Computed values

intermetallic MgNi (space group No. 123) was studied in HSEsol, where its volume per atom equals 13.3 Å³/atom.